Computed values

RPBE run on Ru(0001) with Ti in a quarter of its top layer (remark: the added element's arrangement is assumed) finished: vacuum work function = 4.56 eV